DFT results

At the DFT (PBE) level, Mg4PdZn (space group C2/m) (-0.5% uniaxial strain along [010]) shows a unit-cell parameter a of 10.68 Å, a cell parameter along the b axis of 3.305 Å, a unit-cell parameter c of 6.677 Å, a theoretical density of 3.994 g/cm^3, a nearest-neighbor distance averaged over all atoms of 2.767 Å and a shortest bond length from Pd to its first coordination sphere of 2.751 Å.